Simulation summary

[r2SCAN] trigonal N5 Te1 Zr4 (P-3m1), rich: N: surface energy of the most stable facet and termination in the N-rich limit = 0.18 J/m2, WF of the most easily formed facet in its most stable termination at the nitrogen-rich chemical potential limit = 5.55 eV
[r2SCAN] tetragonal Ho1 O4 Pa1 (I4_1/amd): ΔE_f = -4.0 eV atom⁻¹
[HSE06] cubic Ir1 La3 O6 (Ia-3): ΔE_f = -2.6 eV atom⁻¹
[r2SCAN+rVV10] tetragonal Pb1 S1 Se1 Sr1 (P4/mmm): ρ = 5.98 g/cc, E_compound − E_competing phases = 19 meV/atom, cohesive energy per atom = 4.27 eV atom⁻¹
[r2SCAN] rhombohedral Bi1 Rb1 Te2 (R-3m): bulk modulus B_0 = 27 GPa
[r2SCAN] orthorhombic Ge4 Si1 Te1 Y6 (Pmmn): particle elongation (Gibbs–Wulff construction) = 1.08, flatness of the equilibrium crystal shape = 3.9, percentage area of the main crystallographic form in the equilibrium habit = 65 %, surface energy weighted by Wulff facet area fractions = 0.44 J/m2, nanoparticle formation energy (size 5 nm) = -0.941 eV atom⁻¹, ECS sphericity = 0.65
[r2SCAN+U] CsCoSiO4 (Pna21): ΔE_f = -2.2 eV atom⁻¹
[r2SCAN+U] orthorhombic Mn2 O8 Sr1 (Fddd): modulus of rigidity = 15 GPa, Young's modulus E = 41 GPa